ZnFe5 (space group Cmmm) by vdW-DF-cx => magnetic moment 1.8 μB/atom
MnLaNP (space group P4/nmm) by N12-SX => magnetic moment 0.5 μB/atom
WFe3 (space group P4/mmm) by DFT (LDA) => magnetic moment 1.5 μB/atom
InCu2BiCo2 (space group P3m1) by DFT-r2SCAN => magnetic moment 0.4 μB/atom
Ni2Co3IrTa2 (space group Cmmm) by vdW-DF-cx => magnetic moment 0.2 μB/atom
Rh4Ni3 (space group Cm) by DFT-r2SCAN => magnetic moment 0.6 μB/atom
FeCo3B4 (space group Pm), -2.25% uniaxial strain along [010] by PBEsol+SOC => magnetic moment 0.1 μB/atom
AlNi3U2 (space group P6_3/mmc) by DFT-HSE06 => magnetic moment 0.7 μB/atom
GdSCl (space group P4/nmm) by TASK => magnetic moment 2.3 μB/atom
LaMn2Si2N (space group Cmmm), +0.5% uniaxial strain along [100] by OFR2 => magnetic moment 0.0 μB/atom
Ti5Ag3Ga2 (space group P3m1) by DFT-PBEsol => magnetic moment 0.1 μB/atom
In4Co6NiAu (space group P3m1), on the lattice of AuAgCo6In4 by vdW-DF2 => magnetic moment 0.6 μB/atom